DFT results

[ωB97X-D3(BJ)] gaseous Ti(CH2Ph)Cl3⁻, doublet, anion of: (benzyl)trichlorotitanium: lowest Hirshfeld spin population on one Cl atom = 0.02, highest Hirshfeld spin population on one Cl atom = 0.03